First-principles data

BaZn₂ (C2/m, #12) was studied in r2SCAN, where its states at the Fermi level per eV per atom of its element (Ba 5d) equals 0.74 and its states at the Fermi level per eV per atom of its element (Zn 3d) equals 0.005.
Within r2SCAN, Co6Ge5 (C2/m) is found to have a states at the Fermi level per eV per atom of its element (Co 3d) of 0.62, a states at the Fermi level per eV per atom of its element (Ge 4s) of 0.020 and a states at the Fermi level per eV per atom of its element (Ge 4p) of 0.16.